## SiC in F-43m, cubic, Si interstitial at the C-core 90° Shockley partial dislocation, Burgers vector 1/6⟨112⟩, line along ⟨110⟩, glide plane (111), core structure: glide set, with the double-period reconstruction, one defect per 12.3 Å of line
r²SCAN results
remark: this method missed its lab check in Si; an electronic state is unsure
E_b to the dislocation (E_b > 0 attractive), E_F − E_VBM = 0.52 eV: 4.74 eV
E_b to the dislocation (E_b > 0 attractive), E_F − E_VBM = 1.72 eV: 6.43 eV